DFT results

* FeIn2 in Fddd: optB88-vdW (remark: not the ground state) net magnetic moment μ 0.63 μB/atom
* VSnS3Se in Ima2, under biaxial strain of +2% in the (001) plane, other dimensions fixed: HSE06 (remark: doubtful: the cells may be in different spin or electronic states, so their differences needn't come from the stated change) net magnetic moment μ 0.19 μB/atom
* W2Co3Cu in R-3m, in the unit cell of Nb2Co3Cu: PBEsol net magnetic moment μ 0.29 μB/atom
* NiRe2O8 in P-3, spins up-up-down: HSE06 net magnetic moment μ 0.06 μB/atom